Calculated properties

* MoPtAl2 (space group P4/mmm), -1% biaxial strain in the (001) plane: GGA-PBEsol lowest optical phonon at the zone centre (negative if imaginary) 112.0 cm⁻¹
* In2BaCl2Br2 (space group C2/m), on the lattice of In2PbCl2Br2: r2SCAN+rVV10 (remark: doubtful: it relaxed to a cell whose proportions differ from the given one's by over 8%) lowest optical phonon at the zone centre (negative if imaginary) 28.30 cm⁻¹